Computed values

r2SCAN run on tetragonal Ba3LaZn4 (P4/mmm) finished: E_form = -0.20 eV atom⁻¹
r2SCAN+rVV10 run on monoclinic KCmGeS4 (P21) finished: E_form = -1.42 eV atom⁻¹